Within r²SCAN+rVV10 with HSE06 band edges, I4/mmm Ba2HfS4(110) on I-42d CuGaSe2(101) is found to have a valence offset (film less substrate) of -0.930 eV and a conduction offset (film less substrate) of -0.671 eV.
Within r²SCAN+rVV10 with HSE06 band edges, a Si(111)/BeO2H2(001) heterostructure, coincidence cell 2 is found to have a valence offset (film less substrate) of 5.75 eV and a conduction offset (film less substrate) of -0.734 eV.
R-3m Sb2Te3(0001) on P-3m1 SrZn2P2(0001) was studied in r²SCAN+rVV10 with HSE06 band edges, where its valence offset (film less substrate) equals -0.296 eV and its conduction offset (film less substrate) equals -1.53 eV.
Within r²SCAN+rVV10 with HSE06 band edges, an YPO4(110)/YOF(0001) heterostructure is found to have a valence offset (film less substrate) of -0.554 eV and a conduction offset (film less substrate) of 0.657 eV.
a MgTe2(100)/RbCl(100) heterostructure was studied in r²SCAN+rVV10 with HSE06 band edges, where its valence offset (film less substrate) equals 2.59 eV and its conduction offset (film less substrate) equals -1.96 eV.
P63/mmc K3Sb(0001) on 4H SiC(10-10), fit 3 was studied in r²SCAN+rVV10 with HSE06 band edges, where its valence offset (film less substrate) equals -0.0930 eV and its conduction offset (film less substrate) equals -2.37 eV.
R-3m NaYS2(0001) on Fd-3m La2Zr2O7(110) was studied in r²SCAN+rVV10 with HSE06 band edges, where its valence offset (film less substrate) equals 1.68 eV and its conduction offset (film less substrate) equals -0.687 eV.
a Bi2Se3O10(100)/SrF2(111) heterostructure was studied in r²SCAN+rVV10 with HSE06 band edges, where its valence offset (film less substrate) equals 1.16 eV and its conduction offset (film less substrate) equals -3.21 eV.
a SrF2(110)/tetragonal BaTiO3(110) heterostructure was studied in r²SCAN+rVV10 with HSE06 band edges, where its valence offset (film less substrate) equals -3.11 eV and its conduction offset (film less substrate) equals 2.68 eV.
Within r²SCAN+rVV10 with HSE06 band edges, a CaGeN2(110)/Ge(111) heterostructure, coincidence cell 2 is found to have a valence offset (film less substrate) of -1.95 eV and a conduction offset (film less substrate) of 1.39 eV.
Within r²SCAN+rVV10 with HSE06 band edges, an YF3(010)/cubic ZrO2(110) heterostructure is found to have a valence offset (film less substrate) of -3.44 eV and a conduction offset (film less substrate) of 1.88 eV.
Within r²SCAN+rVV10 with HSE06 band edges, P4/nmm CaHCl(001) on Fd-3m Si(110), fit 3 is found to have a valence offset (film less substrate) of -1.56 eV and a conduction offset (film less substrate) of 2.24 eV.